{"compound": "reaction P2* → 2 P* on Si-terminated MnP-type RhSi(011) (axes b < a < c)", "method": "rev-vdW-DF2", "phosphorus–phosphorus distance in the transition structure (bond being broken) [Å]": 2.71, "ν‡ (magnitude of the imaginary frequency, fixed slab) [1/cm]": 32, "net QTAIM charge on the adsorbate in the transition state [e]": -0.68, "zero-point energy correction to the forward activation energy [eV]": -0.02}